Ca7 O17 V4 (space group R3̄m) / r2SCAN meta-GGA / total magnetic moment per atom: 0.00 μB/atom